Simulation summary

1. Sn₃PtS₈ (P2/m): SevenNet-l3i5+D3(BJ) (machine-learned potential) polycrystalline shear modulus in the Voigt-Reuss-Hill approximation 22.67 GPa, modulus of elasticity (Hill average) 57.39 GPa, ν_VRH 0.266
2. Hg₃Zn₃SeTe₅ (Pm), Hg_Zn× center (site 2 of 3), relative to the pure elements, supercell of 24 atoms: PET-MAD-S 1.6 (machine-learned potential) defect formation enthalpy ΔHf 0.92 eV
3. Mg3Zn5S8 (P3m1): hybrid DFT (HSE06) theoretical max. energy gap near EF 3.528 eV, theoretical energy of the lowest unoccupied state relative to the highest occupied state 3.528 eV
4. Ca₂Ni₂Zn (Immm): DFT-PBEsol density of states N(E) averaged over approximately EF ± 0.4 eV 0.541 states/eV per atom
5. Sn4S3Se2Te3 (P3m1), neutral S-on-Sn antisite (site 1 of 4), 36-atom cell: r2SCAN+D3(BJ) density of states N(E) averaged over approximately EF ± 0.4 eV 0.176 states/eV per atom
6. Ba2RuZnN (P4/mmm), C substituting for N, 1 in 6: DFT (r2SCAN) energy of substitution 2.00 eV
7. KFeCl₄(001) surface (P2₁/c), 9.7 Å slab: HSEsol ionization energy 8.57 eV
8. Sb (Imma): r2SCAN+D3(BJ) lattice parameter a 4.285 Å, b-axis lattice constant 6.188 Å, length of lattice vector c 4.577 Å, ρ 6.666 g/cc, average nearest-neighbour interatomic distance 2.885 Å, average distance between Sb and its 6 nearest neighbours 3.134 Å [experimental value: Sb (A7, R-3m): density = 6.62 g/cm³]